trigonal ordered Hg₀.₅Zn₀.₅S₀.₃₇₅Te₀.₆₂₅ [P3m1, no. 156] was studied in PET-MAD-S 1.6+D3(BJ) (machine-learned potential), where its formation energy per atom equals -0.41 eV atom⁻¹.
Within PBE+D3(BJ), trigonal Hf₂TiS₃Se₃ [P3m1, no. 156] is found to have a formation energy per atom of -1.42 eV atom⁻¹.
Within SCAN, HfTaCN [R3m] (remark: doubtful: it includes the strain energy of another functional's geometry) is found to have a formation energy per atom of -1.24 eV atom⁻¹.
hexagonal ZnTiO₃ was studied in MACE-MPA-0 (machine-learned potential), where its formation energy per atom equals -2.53 eV atom⁻¹. As measured, it has a formation enthalpy of -309.1 kcal/mol (298 K).
Within PBE+D3(BJ), an ultrathin sheet of ordered GaSe₀.₅S₀.₅ (remark: doubtful: it includes the strain energy of another functional's geometry) is found to have a formation energy per atom of -0.57 eV atom⁻¹.
Within rSCAN, Cd2HgS2Se [Imm2] (remark: doubtful: it includes the strain energy of another functional's geometry) is found to have a formation energy per atom of -0.62 eV atom⁻¹.
Within DFT (PBE), cubic MoPtSi [F4̄3m, no. 216] is found to have a formation energy per atom of 0.06 eV atom⁻¹.
Within SevenNet-0 (machine-learned potential), cubic CaFe₄Sb₁₂ [Im3̄, no. 204] is found to have a formation energy per atom of -0.21 eV atom⁻¹.